DFT results

PBEsol+D3(BJ) gives hawleyite (CdS) ([001], [110] shear strain component = +6.75%) a lowest zone-centre optic mode frequency (negative when imaginary) of 240.7 cm⁻¹.